Within r2SCAN+U, rhombohedral aluminum molybdate [#167] is found to have a theoretical Eg^dir of 4.23 eV. rhombohedral BaPdB2O6 [#148] was studied in r2SCAN meta-GGA, where its theoretical Eg^dir equals 2.22 eV. Within HSE06 hybrid DFT, cubic SrNaSb [#216] is found to have a theoretical Eg^dir of 2.23 eV. Within HSEsol, LuCu2ScS4 [Pm] is found to have a theoretical Eg^dir of 2.24 eV, a ρ_calc of 5.34 g/cm3 and a decomposition energy (negative if stable) of 4 meV/atom. monoclinic AsTeI [#12] was studied in r2SCAN+rVV10, where its theoretical Eg^dir equals 1.06 eV. Within HSE06 hybrid DFT, NaAg3I4 [P-43m] is found to have a theoretical Eg^dir of 2.97 eV. Within HSE06 hybrid DFT, Bi2IrI3 [C2/m] is found to have a theoretical Eg^dir of 0.47 eV. Within r2SCAN meta-GGA, monoclinic Bi2O5Se [#9] is found to have a theoretical Eg^dir of 3.45 eV. Within HSE06+D3, H4POBr [P1] is found to have a theoretical Eg^dir of 4.75 eV and a ρ_calc of 2.14 g/cm3. tetragonal ordered PbZr0.5Ti0.5O3 [#99] was studied in HSE06 hybrid DFT, where its theoretical Eg^dir equals 3.97 eV, its ρ_calc equals 7.81 g/cm3 and its decomposition energy (negative if stable) equals 28 meV/atom. monoclinic LuKRb2Br6 [#7] was studied in HSE06 hybrid DFT, where its theoretical Eg^dir equals 5.79 eV. Within HSE06 hybrid DFT, monoclinic Cu3CsS2 [#12] is found to have a theoretical Eg^dir of 1.75 eV. orthorhombic Sc2PbSe4 [#63] was studied in HSE06 hybrid DFT, where its theoretical Eg^dir equals 1.95 eV. Within r2SCAN meta-GGA, Sb6O13 [Imm2] is found to have a theoretical Eg^dir of 2.75 eV. Within r2SCAN+U, trigonal VAlLiF6 [#163] is found to have a theoretical Eg^dir of 4.09 eV. Li6YSb3 [R-3m] was studied in HSE06 hybrid DFT, where its theoretical Eg^dir equals 1.46 eV. Within HSE06 hybrid DFT, orthorhombic HfCuTlSe3 [#63] is found to have a theoretical Eg^dir of 1.29 eV. gamma-CsPbI3 [Pnma] was studied in r2SCAN meta-GGA, where its theoretical Eg^dir equals 2.92 eV. cubic TcRb2Br6 [#225] was studied in HSE06 hybrid DFT, where its theoretical Eg^dir equals 2.59 eV. Within HSE06 hybrid DFT, Ba4As2Te [Fd-3m] is found to have a theoretical Eg^dir of 1.88 eV. tetragonal AlFeNiO4 [#91] was studied in r2SCAN+U, where its theoretical Eg^dir equals 2.59 eV. Within HSE06 hybrid DFT, hexagonal TaKS2 [#194] is found to have a theoretical Eg^dir of 1.77 eV. Within r2SCAN+U+rVV10, Li2MnBr4 [Cmmm] is found to have a theoretical Eg^dir of 3.80 eV. monoclinic CdHgAsBr2 [#14] was studied in HSE06 hybrid DFT, where its theoretical Eg^dir equals 2.14 eV. NaMnO2 [I-42d] was studied in r2SCAN meta-GGA, where its theoretical Eg^dir equals 0.99 eV. Within HSE06 hybrid DFT, monoclinic Be2RbCsO3 [#12] is found to have a theoretical Eg^dir of 3.75 eV. rhombohedral CoY6NaI12 [#148] was studied in r2SCAN+U+rVV10, where its theoretical Eg^dir equals 0.38 eV. rhombohedral HoNaO2 [#166] was studied in DFT (PBEsol) (remark: 4f levels left out), where its theoretical Eg^dir equals 4.18 eV. Within DFT (PBE), orthorhombic VCuK2Se4 [#70] (no spin) is found to have a theoretical Eg^dir of 1.18 eV. Within HSE06 hybrid DFT, rhombohedral Hg6CaF8 [#166] is found to have a theoretical Eg^dir of 3.64 eV. Within HSE06 hybrid DFT, tetragonal FeLiS2 [#122] is found to have a theoretical Eg^dir of 2.72 eV. trigonal GeSi2H [#164] was studied in HSE06 hybrid DFT, where its theoretical Eg^dir equals 1.32 eV.